r2SCAN+rVV10 gives wurtzite-structure AlN containing 16.7 at.% calcium and 16.7 at.% hafnium relative to total cations (stress-free, one quasi-random Al32Ca8Hf8N48 cell) a crystal volume per cation-sublattice site of 24.21 Å³, a c-to-a ratio of 1.559 and an average internal parameter u of 0.3898.

r2SCAN+rVV10 predicts that Sc-doped zinc-blende GaN (58.3% of cations replaced) (stress-free, one quasi-random Sc28Ga20N48 cell) has a crystal volume per cation-sublattice site of 26.10 Å³.

r2SCAN+rVV10 gives layered hexagonal (held flat) GaN with Mg on 4.17% of the cation sites and Zr on 4.17% of the cation sites (stress-free, one quasi-random Ga44Mg2Zr2N48 cell) a crystal volume per cation-sublattice site of 22.51 Å³ and a c-to-a ratio of 1.406.

r2SCAN+rVV10 gives O-deficient t-ZrO2 (P42/nmc) with 1.56% of O sites vacant and uncompensated (clamped to the polar phase's (001) plane at -2% biaxial strain, in its own lowest orientation, Zr32O63 cell) a crystal volume per cation-sublattice site of 32.78 Å³ and a mean in-plane stress (tensile positive) of -7.4 GPa.

r2SCAN+rVV10 gives Pca2₁ ZrO2 with Ge on 6.25% of cation sites, the dopants filling neighbouring cation planes one after another along b (stress-free, Zr30Ge2O64 cell) a crystal volume per cation-sublattice site of 33.87 Å³ and an average anion off-centering along the polar direction, relative to the fluorite sites of 0.228 Å.

r2SCAN+rVV10 predicts that HfO2 (polar orthorhombic Pca2₁) doped with Sr on 3.12% of the cation sublattice and charge-balanced by vacancies on 1.56% of O sites ((001) film at +3% biaxial strain, one quasi-random Hf31SrO63 cell, uniform polarization reversal with the polar and spacer layers swapping roles) has a volume per cation at the transition state of 34.97 Å³ and a computed band gap Eg (at the transition state) of 4.13 eV.

r2SCAN+rVV10 gives yttrium- and niobium-codoped HfO2, space group Pbcn (No. 60), cation-site fractions 3.12% Y and 3.12% Nb (stress-free, one quasi-random Hf30YNbO64 cell) a crystal volume per cation-sublattice site of 36.53 Å³.

r2SCAN+rVV10 predicts that antipolar orthorhombic (Pbca) ZrO2 with Y on 6.25% of the cation sites, compensating vacancies on 1.56% of the O sites and uncompensated vacancies on 3.12% of the O sites (stress-free, one quasi-random Zr30Y2O61 cell) has a crystal volume per cation-sublattice site of 33.81 Å³.

r2SCAN+rVV10 predicts that polar orthorhombic (Pca21) HfO2 (stress-free, uniform polarization reversal with the polar and spacer layers swapping roles) (remark: another path to the same state is lower) has a volume per cation at the transition state of 35.16 Å³ and a computed band gap Eg (at the transition state) of 5.71 eV.

r2SCAN+rVV10 predicts that HfO2 (polar orthorhombic Pca2₁) doped with La on 12.5% of the cation sublattice and charge-balanced by vacancies on 3.12% of O sites ((111) film at 0% biaxial strain, one quasi-random Hf28La4O62 cell) has a crystal volume per cation-sublattice site of 34.52 Å³, an average anion off-centering along the polar direction, relative to the fluorite sites of 0.217 Å and a mean in-plane stress (tensile positive) of 0.0 GPa.

r2SCAN+rVV10 gives Be-doped zinc-blende Zn0.67Mg0.33O (8.33% of cations replaced) (stress-free, one quasi-random Zn28Mg16Be4O48 cell) a crystal volume per cation-sublattice site of 22.43 Å³.

r2SCAN+rVV10 predicts that wurtzite AlN with B on 8.33% of the cation sites ((0001) film at -2% biaxial strain, one quasi-random Al44B4N48 cell) has a crystal volume per cation-sublattice site of 19.33 Å³, a c-to-a ratio of 1.653, an average internal parameter u of 0.3766 and a mean in-plane stress (tensile positive) of -11.0 GPa.

r2SCAN+rVV10 gives polar orthorhombic (Pca21) Hf0.5Zr0.5O2 with V on 12.5% of the cation sites and compensating vacancies on 3.12% of the cation sites (stress-free, one quasi-random Zr14Hf13V4O64 cell, uniform polarization reversal with oxygen crossing the cation planes, through Pbcm) a volume per cation at the transition state of 32.33 Å³ and a computed band gap Eg (at the transition state) of 1.85 eV.

r2SCAN+rVV10 gives charge-compensated Cr-doped tetragonal HfO2 (P42/nmc) with Cr on 18.8% of cation sites and vacancies on 4.69% of O sites (stress-free, one quasi-random Hf26Cr6O61 cell) (remark: the tetragonal cell is distorted, and is tetragonal only on average) a crystal volume per cation-sublattice site of 32.04 Å³ and a spin-only net moment per cell, calculation started from ferromagnetic alignment of 18 Bohr magnetons.

r2SCAN+rVV10 predicts that non-polar orthorhombic (Pbcn) HfO2 with Si on 6.25% of the cation sites, with the dopants filling adjacent cation planes in turn, normal to the polar phase's c axis (stress-free, Hf30Si2O64 cell) has a crystal volume per cation-sublattice site of 35.41 Å³.

r2SCAN+rVV10 predicts that wurtzite GaN doped with Ti (12.5% of cation sites), charge-compensated by cation vacancies (4.17% of cation sites) (stress-free, one quasi-random Ga40Ti6N48 cell) has a crystal volume per cation-sublattice site of 22.85 Å³, a c-to-a ratio of 1.616 and an average internal parameter u of 0.3784.

r2SCAN+rVV10 predicts that Pca2₁ HfO2 with 3.12% V on cation sites and 1.56% N on anion sites (stress-free, one quasi-random Hf31VO63N cell, uniform polarization reversal with the polar and spacer layers swapping roles) has a volume per cation at the transition state of 34.97 Å³ and a computed band gap Eg (at the transition state) of 2.78 eV.

r2SCAN+rVV10 gives ZrO2 (polar orthorhombic Pca2₁) doped with Be on 3.12% of the cation sublattice and charge-balanced by vacancies on 1.56% of O sites ((001) film at -2% biaxial strain, one quasi-random Zr31BeO63 cell) a crystal volume per cation-sublattice site of 33.04 Å³, an average anion off-centering along the polar direction, relative to the fluorite sites of 0.275 Å and a mean in-plane stress (tensile positive) of -9.2 GPa.

r2SCAN+rVV10 predicts that HfO2:Al,Gd (Pbcn, cation fractions 3.12% Al and 3.12% Gd, compensating V_O on 1.56% of O sites) (stress-free, one quasi-random Hf30AlGdO63 cell) has a crystal volume per cation-sublattice site of 36.06 Å³.

r2SCAN+rVV10 predicts that Gd/Ta co-substituted Pca2₁ Hf0.5Zr0.5O2 (Gd on 3.12% of cation sites, Ta on 3.12% of cation sites) (stress-free, one quasi-random Hf15Zr15GdTaO64 cell, uniform polarization reversal through the tetragonal structure) (remark: 4f levels left out) has a volume per cation at the transition state of 33.72 Å³ and a computed band gap Eg (at the transition state) of 4.36 eV.

r2SCAN+rVV10 predicts that ferroelectric HfO2 (space group Pca2_1) with aluminum on 12.5% of the cation sites filling contiguous a-normal cation layers in succession and compensated by vacancies on 3.12% of the oxygen sites (stress-free, Hf28Al4O62 cell, uniform polarization reversal through the tetragonal structure) (remark: the tetragonal structure is distorted) has a volume per cation at the transition state of 33.28 Å³ and a computed band gap Eg (at the transition state) of 4.65 eV.

r2SCAN+rVV10 gives polar orthorhombic (Pca21) ZrO2 ((011) film at -1% biaxial strain) a crystal volume per cation-sublattice site of 33.52 Å³, an average anion off-centering along the polar direction, relative to the fluorite sites of 0.296 Å and a mean in-plane stress (tensile positive) of -3.8 GPa.

r2SCAN+rVV10 gives Gd/Nb co-substituted Pca2₁ HfO2 (Gd on 6.25% of cation sites, Nb on 6.25% of cation sites) (stress-free, one quasi-random Hf28Gd2Nb2O64 cell, lowest unconstrained path found for polarization reversal in 32 formula units) (remark: 4f levels left out) a volume per cation at the transition state of 33.54 Å³ and a computed band gap Eg (at the transition state) of 3.73 eV.

r2SCAN+rVV10 predicts that wurtzite GaN with Gd on 16.7% of the cation sites ((0001) film at +1% biaxial strain, one quasi-random Ga40Gd8N48 cell, lowest unconstrained path found for polarization reversal in 48 formula units) (remark: 4f levels left out) has a volume per cation at the transition state of 25.27 Å³, a c/a ratio at the saddle point of 1.591 and a computed band gap Eg (at the transition state) of 1.93 eV.